DFT results

[TASK] C-on-O substitutional defect near the amorphous HfO2/amorphous In3GaZn2O8 heterointerface, at a depth of 0.5 Å in amorphous In3GaZn2O8 from interface 1 (remark: one site in one model; shallow levels aren't counted; the defect moves or rebonds away from this site; includes a wider rearrangement of the stack): stable charge with the Fermi level at the VBM of amorphous In3GaZn2O8 = 6 e, stable charge with the Fermi level at the CBM of amorphous In3GaZn2O8 = -2 e